DFT results

Formula & Symmetry & Case & Theory & Result \\
\hline
LiRu$_{2}$Si & Fm$\bar{3}$m, no. 225 & (111) facet & r2SCAN meta-GGA & surface energy per unit area 2.09 J m⁻² \\
PtSnO4 & P2/m & - & r2SCAN meta-GGA & density 9.10 g cm⁻³; energy relative to the most stable decomposition products 27 meV atom⁻¹; cohesive energy E$_{c}$ 4.60 eV/atom \\
Pb2MgWO6 & Pa-3 & - & r²SCAN with the gap of HSE06, with independent particles & k (film, λ = 193 nm) 1.60; n (film, λ = 193 nm) 2.26 \\
Ca2PbH & P4/nmm & - & DFT-LDA & atomic volume 22.1 Å³/atom \\